When KLaPt2Sb2 (space group Pmm2) (-1.5% biaxial strain in the (001) plane) is calculated with LAK, the density of states within about 0.2 eV of the Fermi level is 0.512 states/eV per atom. When LaB5P (space group P4mm) is calculated with PBE, the density of states within about 0.2 eV of the Fermi level is 0.289 states/eV per atom. We ran r²SCAN+D3(BJ) on a free-standing 2D crystal of SnCuO$_{2}$ and found that its density of states within about 0.2 eV of the Fermi level is 0.213 states/eV per atom. When WVN$_{2}$ (space group Imm2) (uniaxial [100] strain of -3%) is calculated with PBE, the density of states within about 0.2 eV of the Fermi level is 0.505 states/eV per atom, the mean Fermi velocity is 4.134 10⁵ m/s, the energy relative to the unstrained cell is 17.41 meV/atom and the uniaxial stress, positive in tension is -19.91 GPa. When TiZrN$_{2}$ (space group R$\bar{3}$m) (at the lattice parameters of ZrMoN$_{2}$) is calculated with r2SCAN, the density of states within about 0.2 eV of the Fermi level is 0.390 states/eV per atom. We ran LDA on RuCoNi2Al4 (space group R-3m) (+0.8% biaxial strain in the (0001) plane) and found that its density of states within about 0.2 eV of the Fermi level is 0.680 states/eV per atom and its largest spin moment on one atom is 0.001 μB. When SnZrSe$_{4}$ (space group Cmmm) (under 4.5 GPa) is calculated with r2SCAN, the density of states within about 0.2 eV of the Fermi level is 0.126 states/eV per atom. When MoSiC2 (space group P63mc) is calculated with LDA, the density of states within about 0.2 eV of the Fermi level is 0.352 states/eV per atom. When Ni$_{4}$CoRu$_{3}$ (space group P2/m) is calculated with PBEsol, the density of states within about 0.2 eV of the Fermi level is 1.460 states/eV per atom, the spin polarisation near the Fermi level is -22.80 % and the largest spin moment on one atom is 1.698 μB. We ran PBEsol on LaMg2Ge2 (space group P-3m1) (on the lattice of LaAl2Ge2) and found that its density of states within about 0.2 eV of the Fermi level is 0.509 states/eV per atom, its Drude plasma energy (mean over directions) is 4.596 eV, its Drude plasma energy (in the basal plane) is 4.622 eV, its Drude plasma energy (along c) is 4.543 eV, its resistivity times mean free path, ρλ (mean over directions) is 14.19 10⁻¹⁶ Ω m² and its resistivity times mean free path, ρλ (in the basal plane) is 14.05 10⁻¹⁶ Ω m². When La (space group Im-3m) is calculated with WC, the density of states within about 0.2 eV of the Fermi level is 2.785 states/eV per atom and the mean Fermi velocity is 3.194 10⁵ m/s. When Na$_{6}$CSe (space group R$\bar{3}$m) is calculated with rSCAN, the density of states within about 0.2 eV of the Fermi level is 0.448 states/eV per atom. We ran revPBE on PbSnSbBi (space group R3m) and found that its density of states within about 0.2 eV of the Fermi level is 0.487 states/eV per atom and its mean Fermi velocity is 6.047 10⁵ m/s. When ZrHf$_{2}$Lu (space group Pmm2) is calculated with LDA, the density of states within about 0.2 eV of the Fermi level is 0.746 states/eV per atom and the mean Fermi velocity is 2.931 10⁵ m/s. We ran rSCAN on ScZrPt4 (space group F-43m) and found that its density of states within about 0.2 eV of the Fermi level is 0.665 states/eV per atom. When RuReV$_{2}$ (space group Fm$\bar{3}$m) is calculated with PBEsol, the density of states within about 0.2 eV of the Fermi level is 0.935 states/eV per atom. When α-WP$_{2}$ is calculated with r²SCAN+rVV10, the density of states within about 0.2 eV of the Fermi level is 0.268 states/eV per atom. When ZnCuO$_{2}$ (space group P3m1) is calculated with PBEsol, the density of states within about 0.2 eV of the Fermi level is 0.659 states/eV per atom and the mean Fermi velocity is 2.167 10⁵ m/s. When NbZrSrBaO$_{6}$ (space group P4mm) (+2.4% biaxial strain in (100), no Poisson relaxation) is calculated with PBE, the density of states within about 0.2 eV of the Fermi level is 0.253 states/eV per atom, the energy relative to the unstrained cell is 17.66 meV/atom and the mean in-plane stress, positive in tension is 8.072 GPa. We ran PBEsol on Pd$_{2}$GeSi (space group P2$_{1}$) (+1.6% biaxial strain in (001), no Poisson relaxation) and found that its density of states within about 0.2 eV of the Fermi level is 0.307 states/eV per atom, its energy relative to the unstrained cell is 8.174 meV/atom and its mean in-plane stress, positive in tension is 5.324 GPa. When Li3Au5 (space group P3m1) is calculated with WC, the density of states within about 0.2 eV of the Fermi level is 0.326 states/eV per atom. We ran LDA on SnCoAg$_{2}$ (space group P4/nmm) (shear strain of +1.2% between the [001] and [110] directions) and found that its density of states within about 0.2 eV of the Fermi level is 0.471 states/eV per atom, its energy relative to the unstrained cell is 0.249 meV/atom and its shear stress is 0.455 GPa. We ran r2SCAN on MoTaCSi (space group R3m) and found that its density of states within about 0.2 eV of the Fermi level is 0.771 states/eV per atom and its mean Fermi velocity is 3.934 10⁵ m/s. When PtZrSe$_{4}$ (space group P$\bar{3}$m1) (biaxial ε$_{∥}$ = +0.8%, (0001) plane) is calculated with PBE+D3(BJ), the density of states within about 0.2 eV of the Fermi level is 0.175 states/eV per atom, the energy relative to the unstrained cell is 1.329 meV/atom and the mean in-plane stress, positive in tension is 1.227 GPa. When Pt$_{2}$FeMn (space group I$\bar{4}$m2) (-1.5% strain along the [001] axis, no transverse cell relaxation) is calculated with RPBE, the density of states within about 0.2 eV of the Fermi level is 0.648 states/eV per atom, the mean Fermi velocity is 3.378 10⁵ m/s, the spin polarisation near the Fermi level is 52.03 % and the largest spin moment on one atom is 3.516 μB. We ran PBE on CaGaAl2As (space group P3m1) (-2% uniaxial strain along [0001]) and found that its density of states within about 0.2 eV of the Fermi level is 0.236 states/eV per atom, its energy relative to the unstrained cell is 2.118 meV/atom and its uniaxial stress, positive in tension is -1.392 GPa. When ZnGeTe$_{2}$ (space group P4/mmm) is calculated with PBEsol, the density of states within about 0.2 eV of the Fermi level is 0.248 states/eV per atom and the mean Fermi velocity is 6.331 10⁵ m/s. When Sc$_{2}$YN$_{3}$ (space group I4/mmm) (biaxial ε$_{∥}$ = -2.25%, (110) plane) is calculated with PBEsol, the density of states within about 0.2 eV of the Fermi level is 0.030 states/eV per atom, the energy relative to the unstrained cell is 18.97 meV/atom and the mean in-plane stress, positive in tension is -11.32 GPa. We ran optB88-vdW on Nb$_{3}$ZrC$_{4}$ (space group R$\bar{3}$m) (biaxial ε$_{∥}$ = +1%, (0001) plane) and found that its density of states within about 0.2 eV of the Fermi level is 0.334 states/eV per atom. When RuO$_{2}$ (space group P4$_{2}$/mnm) (biaxial ε$_{∥}$ = +2.4%, (001) plane) is calculated with LDA, the density of states within about 0.2 eV of the Fermi level is 0.708 states/eV per atom. When BaCd2Sb2 (space group P-3m1) is calculated with PBE (remark: doubtful), the density of states within about 0.2 eV of the Fermi level is 0.043 states/eV per atom. We ran PBE on Fe$_{2}$OSe (space group I$\bar{4}$m2) (remark: not the ground state) and found that its density of states within about 0.2 eV of the Fermi level is 0.858 states/eV per atom, its mean Fermi velocity is 1.353 10⁵ m/s, its spin polarisation near the Fermi level is -68.48 % and its largest spin moment on one atom is 2.726 μB.